Simulation summary

With PW91, we obtain for the (001) surface of MoGeSi in Cmcm (11.6 Å film) (remark: doubtful: it includes the strain energy of another functional's geometry) a specific surface energy of 1.82 J m⁻².

Calculations on the (0001) face of hcp Cu (thickness t = 8.2 Å) with revPBE yield a specific surface energy of 1.16 J m⁻². Measurements on Cu (Fm-3m) find a mean surface energy of 1.67 J/m².

Calculations on the (11-20) face of hexagonal close-packed Pt (thickness t = 4.1 Å) with PET-OMat-S (machine-learned potential) yield a specific surface energy of 1.79 J m⁻². Experimentally, Pt (Fm-3m) has a mean surface energy of 2.28 J/m² (polycrystal).

Calculations on the (110) face of tetragonal GeS2 in I-42d (thickness t = 7.9 Å) with DFT (r2SCAN) (remark: doubtful: it includes the strain energy of another functional's geometry) yield a specific surface energy of 0.59 J m⁻².

With RPBE, we obtain for the (110) face of ordered Zr0.5Ti0.5S in P4mm (thickness t = 4.9 Å) (remark: doubtful: it includes the strain energy of another functional's geometry) a specific surface energy of 0.10 J m⁻².

Calculations on the (001) face of rutile TiO2 in P4_2/mnm (thickness t = 5.9 Å) with vdW-DF (remark: doubtful: it includes the strain energy of another functional's geometry) yield a specific surface energy of 1.02 J m⁻². Experimentally, TiO2 (rutile, P42/mnm) has a mean surface energy of 2.2 J/m² (calorimetry).

Calculations on the (010) surface of Cd3Zn2S2Se3 in Cm (6.2 Å film) with PET-OMAD-S (machine-learned potential) yield a specific surface energy of 0.41 J m⁻².

Calculations on the (0001) surface of beta-Ge3N4 in P63/m (6.2 Å film) with DFT-PBEsol yield a specific surface energy of 2.09 J m⁻².

With DFT-PBEsol, we obtain for the (010) face of MgV2O6 in C2/m (thickness t = 5.2 Å) a specific surface energy of 0.42 J m⁻².

Calculations on the (11-20) face of AlZr in P-6m2 (thickness t = 9.2 Å) with DFT-PBE yield a specific surface energy of 1.25 J m⁻².

Calculations on the (010) face of ordered In0.5Ga0.5N in Cm (thickness t = 5.0 Å) with PET-OMAD-S (machine-learned potential) yield a specific surface energy of 1.61 J m⁻².

Calculations on the (010) face of AgBiS in Pnma (thickness t = 4.4 Å) with vdW-DF (remark: doubtful: it includes the strain energy of another functional's geometry) yield a specific surface energy of 0.32 J m⁻².

Calculations on the (001) face of fcc Au (thickness t = 10.4 Å) with DFT (r2SCAN) (remark: doubtful: it includes the strain energy of another functional's geometry) yield a specific surface energy of 1.05 J m⁻². Measurements on Au (Fm-3m) find a mean surface energy of 1.35 J/m².

With DFT-PBEsol, we obtain for the (100) face of TiSi in Cmmm (thickness t = 7.2 Å) a specific surface energy of 1.73 J m⁻².

With DFT-PBEsol, we obtain for the (100) face of ordered Ta0.5Nb0.5C in C2/m (thickness t = 11.1 Å) a specific surface energy of 1.78 J m⁻².

With PET-OMat-S (machine-learned potential), we obtain for the (110) face of chalcopyrite CuInSe2 in I-42d (thickness t = 8.2 Å) a specific surface energy of 0.32 J m⁻².

With SevenNet-0 (machine-learned potential), we obtain for the (11-20) face of MoRu in P-6m2 (thickness t = 5.5 Å) a specific surface energy of 2.88 J m⁻².

Calculations on the (100) face of ordered Sn0.5Si0.5O2 in P-42_1m (thickness t = 6.8 Å) with MACE-MPA-0 (machine-learned potential) yield a specific surface energy of 0.83 J m⁻².

Calculations on the (100) face of MgZn2Te3 in Imm2 (thickness t = 10.9 Å) with DFT-PBEsol yield a specific surface energy of 0.33 J m⁻².

Calculations on the (11-20) surface of AgIn in P-6m2 (6.5 Å film) with PET-OMat-S (machine-learned potential) yield a specific surface energy of 0.42 J m⁻².

Calculations on the (11-20) face of TaGe2Sb in R3m (thickness t = 7.3 Å) with PW91 (remark: doubtful: it includes the strain energy of another functional's geometry) yield a specific surface energy of 0.54 J m⁻².

Calculations on the (101) face of CuO in P4_2/mmc (thickness t = 7.7 Å) with RPBE yield a specific surface energy of 0.65 J m⁻².

Calculations on the (100) face of ordered Ge0.5Sn0.5O2 in Cmmm (thickness t = 6.5 Å) with rigid-ion Morse (force field) yield a specific surface energy of 2.00 J m⁻².

With DFT-PBE, we obtain for the (001) surface of MnP-type PtGe in Pnma (9.2 Å film) a specific surface energy of 1.08 J m⁻².